Simulation summary

Within RPBE, the Σ3 (22-1)/(001)[1-10] asymmetric tilt grain boundary in bcc Nb (remark: the same calculation in r2SCAN missed its lab check) is found to have a grain boundary energy of 0.724 J m-2. an isolated Al⁰–Br⁰ atom pair (lowest electronic state found, spin-unrestricted) was studied in scalar-relativistic r2SCAN (remark: spin-contaminated, so the true ground state's may differ), where its number of unpaired electrons (nα − nβ) at r = 0.45 Å equals 0.00 and its number of unpaired electrons (nα − nβ) at r = 0.5 Å equals 0.00. NiSi₂(335) surface (fluorite structure, unreconstructed, terrace ending in a whole Si-Ni-Si layer, vicinal to (111), second lowest-energy edge termination in PBEsol at midway chemical potentials, whose least coordinated atom is Si with 5 neighbours, with 1 more Si atom per period than the crystal and its terraces would have) was studied in r2SCAN+rVV10 on rescaled PBEsol geometries (remark: not checked against measurements), where its specific surface energy (chemical potentials midway between the pure elements' limits) equals 1.67 J m-2. A Ga atom (neighbours O at 1.82, 1.89 and 1.91 Å; nearest metal Ga at 2.89 Å; 1.87 Å from the defect) with the most spin in its sphere at an O vacancy (charge +1; the missing O was bonded to 4 Ga; nearest metals Ga at 1.9 Å, Ga at 2.1 Å, Ga at 2.4 Å, Ga at 2.4 Å and Ga at 3.2 Å) in amorphous In-Ga-O with In:Ga = 1:5 was studied in LAK on r2SCAN geometries (remark: not checked against measurements; a learned potential made the glass; the isotropic part lacks core polarization; this form is never the stable one in HSE06), where its a_iso for ⁶⁹Ga equals 2595 MHz, its ⁶⁹Ga hyperfine tensor principal component with the smallest absolute value equals 2517 MHz, its principal ⁶⁹Ga hyperfine coupling constant of intermediate magnitude equals 2520 MHz and its principal ⁶⁹Ga hyperfine coupling constant of largest magnitude equals 2747 MHz. Within scalar-relativistic ωB97M-V, an isolated Ru⁰–Ir⁰ atom pair (lowest electronic state found, classical scattering by the repulsive part of the potential, by centre-of-mass energy) (remark: not checked against measurements) is found to have a momentum-transport cross section for collisions at 100 eV of 4.82 Å², a momentum-transport cross section for collisions at 300 eV of 3.31 Å², a momentum-transport cross section for collisions at 1000 eV of 2.00 Å² and a momentum-transport cross section for collisions at 3000 eV of 1.13 Å². Within transition-state theory on HSE06-D3(BJ)//r2SCAN+rVV10, (cyclopentadienyl)tris(dimethylamido)hafnium adsorbed on a full inhibitor layer of butyltrihydroxysilane (bound by Si(nBu)(OH)3 + H* → SiC4H11O2* + H2O; 2.8 per nm²), less one molecule per cell, on amorphous SiO₂ film surface with an areal OH density of 4.1/nm² (1.45 nm² cell) (remark: not checked against measurements; a better pose may have been missed; one patch of a glass that a learned potential made; the slab has a lower form; with estimated vibrations) is found to have an activation energy of non-dissociative desorption at 250 °C (Arrhenius) of 0.75 eV, a log10 of the molecular desorption rate constant in s⁻¹ at 150 °C of 10.1, a log10 of the molecular desorption rate constant in s⁻¹ at 250 °C of 11.8 and a log10 of the molecular desorption rate constant in s⁻¹ at 350 °C of 13.0. Within CCSD(T)//PBE0-D3(BJ), the gas-phase reaction Ta((CH3)3CN)(N(CH3)2)3 → TaH((CH3)3CN)(N(CH3)2)2 + CH3NCH2 (remark: the same calculation in ωB97M-V missed its lab check on main-group barriers; the saddle lies below the separated products) is found to have a ΔH‡_298 (single step) of 181.9 kJ/mol. Al-doped rutile TiO₂ with 1 Al replacing Ti and 1 interstitial H per 8 formula units (lowest arrangement found, (101) film clamped to the lattice of IrO2, space group P1, the ideal rutile cell's axes, single domain at 0 K and fixed strain) was studied in LDA (remark: the same calculation in r2SCAN+rVV10 missed its lab check; for one orientation of the dopants; r2SCAN+rVV10 missed a lab check of how strain shifts anatase's soft mode; undoped rutile TiO2 comes out much too soft), where its out-of-plane ΔP at 1 MV/cm (softer polarity) equals 10.22 μC/cm2 and its ESD (1 MV/cm, field normal to film, softer sense) equals 4.96 J/cm³. The (Va(O) + N(O)) complex in α-Al₂O₃ (R-3c) (charge 0, spin 1/2, about C1 symmetry, nucleus: N with 4 Al at 1.83 to 1.88 Å, part of the defect, 4.12 Å from the atom with the most spin) was studied in HSE06, where its ¹⁴N A-tensor eigenvalue of smallest magnitude equals 9.17 MHz, its ¹⁴N principal hyperfine coupling constant (middle by magnitude) equals 9.19 MHz, its ¹⁴N hyperfine A-tensor eigenvalue with the largest absolute value equals 18.7 MHz and its core-polarization contribution to the ¹⁴N isotropic hyperfine coupling constant equals -2.83 MHz. Within RPBE-D3//r2SCAN+rVV10, iPrOH adsorbed on fluorinated rutile TiO2(110), with 5.2 terminal F and 5.2 bridging F per nm² (coverage 0.87 per nm², intact) (remark: not checked against measurements; depends on the slab's thickness; the surface is metastable, as it has a lower form) is found to have an adsorption energy (negative if bound) of -0.40 eV. Within PBEsol + Landauer transport, the Ti impurity in the coherent twin boundary (Σ3 [1-10](111) symmetric tilt) of FCC Cu (substituting for Cu, 3.01 solute atoms per nm²) (remark: the same calculation in r2SCAN missed its lab check on pure metals' clean boundaries; the solute hardly binds there; the solute's site lies off the boundary plane; may not be converged) is found to have an additional specific resistance due to the solute of 0.502 fΩ m², a RA product of 0.529 fΩ m², a mean electron reflectance of 37.1 % and an area-normalised Landauer conductance, G/A of 0.7015 ×10¹⁵ S/m². Within LDA, the rock-salt phase of AlN containing 4.17 at.% Be (cation basis) and 4.17 at.% O (anion basis) (stress-free, one quasi-random Al46Be2N46O2 cell) (remark: the same calculation in HSE06 missed its lab check) is found to have a computed energy band gap (counting any defect levels) of 4.69 eV. Within r²SCAN, a freestanding 0.83-nm-thick (010)-oriented thin film of NiSi (Pnma) (5 atomic layers, 300 K, current along [100]) (remark: not checked against measurements) is found to have a ballistic conductance divided by width (Gb/W) of 5.54 G₀/nm, a ballistic conductance per unit area of 0.514 ×10¹⁵ S/m², a ratio of ballistic conductance per cross-sectional area to that of the bulk of 0.795 and an electrical conductivity normalized to the bulk value for the same constant relaxation time of 0.515. Within binary-encounter-Bethe (BEB) theory on Hartree-Fock orbitals with an ωB97M-V threshold, gaseous GaBr3 (name: gallium tribromide) (remark: not checked against measurements) is found to have an electron-impact TICS at 100 eV of 13.0 Å², an electron-impact TICS at 200 eV of 9.99 Å², an electron-impact TICS at 500 eV of 5.83 Å² and an electron-impact TICS at 1000 eV of 3.56 Å². interstitial O in a stack of amorphous SiO2 between TiN(001) electrodes with 1.7 more O per nm² (2.0 Å from the electrode's outer plane at interface 1, 8.6×10¹³ per cm²) was studied in LAK (remark: one site in one model), where its number of electrons donated to the metal gate by the defect, Bader partitioning equals -1.14 and its Bader charge on O equals -1.30 e. MoOCl₂* → MoCl₂* + O* on the Mo/N-terminated β-Mo₂N(001) surface was studied in rev-vdW-DF2, where its length of the breaking Mo-O bond in the transition state equals 3.54 Å, its rigid-slab imaginary frequency at the first-order saddle point, given as a positive number equals 95 cm-1, its q_ads(TS), net Bader charge equals -1.42 e and its change in forward activation energy on including zero-point energy equals -0.02 eV.